Co2Mg2Si (space group P4/mbm, no. 127) was studied in DFT-r2SCAN, where its average volume per atom equals 14.0 Å³/atom.
The (100) surface of Hg4ZnSe2Te3 (space group Imm2) (6.6 Å film) was studied in DFT-PBEsol, where its γ_surf equals 0.22 J m⁻².
Within DFT-r2SCAN, Zn5Hf4Mg (space group P4/mmm, no. 123) is found to have a computed energy gap of 0.00 eV.
Within DFT-PBEsol, In2Pd4Ca (space group I4/mcm, no. 140) (remark: without LO-TO splitting) is found to have a highest Γ-point phonon frequency of 222 cm^-1.
Substitutional As on the Te site (As_{Te}) (site 3 of 8) in ZnCd7Te8 (space group P3m1, no. 156) (sublattice concentration 1/24) was studied in DFT-PBEsol, where its computed electronic gap between occupied and empty levels equals 0.000 eV.
Within DFT-r2SCAN, Co3Mn2Ge (space group Cmmm, no. 65) is found to have a formation energy from the elements of -0.22 eV per atom.
Within HISS, a (100) slab of perovskite CrInO3 (5.4 Å slab) (remark: not the ground state) is found to have a magnetization M of 0.60 μB/atom.
La8As3PSe4 (space group C2, no. 5) was studied in AM05 (remark: doubtful: it includes the strain energy of another functional's geometry), where its energy relative to the composition-weighted average of La2AsSe and La2PSe in their C2/c forms equals 0.483 meV atom⁻¹.
Within DFT-r2SCAN, cubic barium difluoride is found to have a longitudinal sound velocity vl (polycrystalline) of 4.409 km/s, a shear sound speed (polycrystalline) of 2.287 km/s and a Debye temperature derived from elastic moduli of 281.6 K. Experiment gives it a longitudinal speed of sound of 4.342 km/s (fluorite, 298 K, Hill average, pulse superposition), a transverse speed of sound of 2.28 km/s (fluorite, polycrystal) and a Debye temperature of 294 K (CaF2 type, 298 K, diffraction, X-ray Debye-Waller factors).
A (110) slab of ScYN2 (space group I4_1/amd, no. 141) (13.3 Å slab) was studied in HSEsol, where its CBM depth below vacuum equals 2.20 eV.
Pd2MgSb (space group Fm-3m, no. 225) was studied in WC, where its DOS within ~0.2 eV of EF equals 0.330 states/eV per atom and its mean magnitude of the group velocity on the Fermi surface equals 7.702 10⁵ m/s.
A (110) thin film of iron disilicide (~8 Å thick, outermost Fe replaced by Mn) was studied in GAM (remark: doubtful), where its magnetization M equals 0.31 μB/atom.
Within DFT-r2SCAN, In4P3As (space group P3m1, no. 156) is found to have a lattice parameter along the a axis of 4.204 Å and a lattice parameter c of 13.81 Å.
Pd2La2SiAs (space group P-6m2, no. 187) was studied in r²SCAN+SOC, where its DOS within ~0.2 eV of EF equals 0.492 states/eV per atom.
Within DFT-r2SCAN, a neutral Ag vacancy (V_{Ag}) (8-fold site) in Ag3FeF7 (space group Cmmm, no. 65) (33-atom supercell, elemental reference states) (remark: not the ground state) is found to have a formation energy E_f of 1.05 eV.
A neutral Mn-on-Nb antisite in Nb6MnRh (space group Pm-3) (32-atom cell) was studied in DFT-r2SCAN (remark: doubtful: the cells may be in different spin or electronic states, so their differences needn't come from the stated change), where its DOS within ~0.4 eV of EF equals 0.949 states/eV per atom, its DOS spin polarization near EF equals -11.95 %, its total magnetic moment per cell equals 11.8 Bohr magnetons and its largest on-site spin moment equals 3.329 Bohr magnetons.